RPBE//rev-vdW-DF2 predicts that cleavage of hydrogen from surface-bound CH₃NH₂, with CH₂NH₂ and H both staying adsorbed, on NiSi₂(111) terminated by silicon has an activation barrier from the adsorbed reactant of 2.04 eV and an energy of the transition state relative to the gas-phase reactant of 1.54 eV.
rev-vdW-DF2 gives the band of the rock of CH3 bonded to Si (mixed with the wag of SiH2 bonded to C and Ge; the lower in wavenumber of 2 such; one mode per cell) at the reacting site after the step SiH3CH3(g) → SiH2CH3* + H* (at neighbouring atoms of two dimers in one row (bare Si and bare Ge)) on clean Si(001)-2×1 (2.4 nm² cell) (remark: the product may have lower forms) a harmonic wavenumber of 827 cm-1.
PBE0-D3(BJ)/SMD//B3LYP-D4 gives the aqueous-phase oxidation of the germanium–silicon bond in Ge(SiH₃)(OH)₂-SiH₃ (a model cluster for SiGe) using H₂O₂ as the oxidant along with HCl (3 additional explicit water molecules, 1 M preassociated etchant, stepwise oxidation) (remark: this method missed its lab check) a Gibbs energy of the reactant complex relative to the separated reactants (25 °C) of -5.6 kJ/mol, a Gibbs energy of the first transition state relative to the separated reactants (Si-O forms, Ge-Si breaks and 2 H transfers, 25 °C) of 78.5 kJ/mol, a Gibbs energy of the intermediate relative to the separated reactants (with the bond broken and nothing in its place, 25 °C) of 15.3 kJ/mol, a Gibbs energy of the second transition state relative to the separated reactants (Ge-O forms, O-O breaks and 2 H transfers, 25 °C) of 64.9 kJ/mol and a Gibbs energy of the product complex relative to the separated reactants (25 °C) of -432.1 kJ/mol.
optB88-vdW//rev-vdW-DF2 gives OH(ads) on hex. MoSi₂(10-11) (Si-term.) (remark: the same calculation in rev-vdW-DF2 missed its lab check) a formation energy (against H2O(g) and H2(g)) of -1.22 eV.
PBE0-D3(BJ) predicts that the gas-phase reaction BCl2(NHMe) → BHCl2 + HN=CH2 (remark: not checked against measurements) has a reaction enthalpy at 298 K of 257.0 kJ/mol and a reaction entropy at 298 K and 1 bar of 161 J/(mol K).
rev-vdW-DF2//r²SCAN+rVV10 predicts that the reaction Ta(NMe2)5 → C10H29N5Ta* + H* (by C-H scission; Ta(NMe2)5 = pentakis(dimethylamido)tantalum) at a full inhibitor layer of acetylacetone (enol) (bound by Hacac → C5H7O2* + ½ H2; 2.7 per nm²), less one molecule per cell, on clean Cu(111) surface (surface cell area 1.48 nm²) (remark: not checked against measurements; a product has no bond to the surface, and might desorb; the inhibitors move aside, over an unknown barrier) has a reaction energy (from the separated reactants to the adsorbed products) of -0.38 eV.
scalar-relativistic ωB97M-V predicts that an isolated neutral Cr–As atom pair (lowest state found, referenced to the free atoms) (remark: not checked against measurements) has an interaction energy (0.6 Å apart) of 712.3 eV, an interaction energy (0.7 Å apart) of 429.3 eV, an interaction energy (0.8 Å apart) of 268.4 eV, an interaction energy (0.9 Å apart) of 168.4 eV, an interaction energy (1 Å apart) of 106.0 eV and an interaction energy (1.1 Å apart) of 67.26 eV.
ωB97M-V//ωB97X-D3(BJ) predicts that the protonolysis reaction B(CH₃)₃(g) + HCl(g) → BCl(CH₃)₂(g) + CH₄(g) has a Eckart tunneling factor at the highest transition state (100 °C) of 2, a Eckart tunneling factor at the highest transition state (200 °C) of 1.5, a Eckart tunneling factor at the highest transition state (300 °C) of 1.3 and a Eckart tunneling factor at the highest transition state (400 °C) of 1.2.
r²SCAN+rVV10 gives the InP(110) surface carrying 1.4 adsorbed hydrogen atoms per nm², with no adsorbates beforehand (1.47 nm² supercell) (remark: from a provisional projection) a mean ICOHP of the intact back bonds to In before the modification (surface P bonded to 1 H of the added atoms) of -4.80 eV and a mean ICOHP of the intact back bonds to In after the modification (surface P bonded to 1 H of the added atoms) of -3.84 eV.
r2SCAN predicts that interstitial H in amorphous In-Ga oxide (In:Ga = 1:5) (180-atom sample no. 3) (remark: a learned potential made the glass; the activation energy is too high, to judge by measurements) has a long-range migration barrier from the deepest site (charge +1) of 1.64 eV.
B2GP-PLYP-D3(BJ)//ωB97X-D3(BJ) gives the formation of the IF₅⁺/F⁻ ion pair in electron collisions with free IF₆ molecules (remark: not checked against measurements) a thermochemical threshold energy at 0 K of 10.27 eV.
CCSD(T) with measured sublimation enthalpies predicts that the reaction 4 Zn(C2H5)2(g) + MoCl4(g) → Mo(s) + 4 Zn(C2H5)Cl(g) + 4 C2H4(g) + 2 H2(g) has a reaction enthalpy at 298 K of -1.59 eV.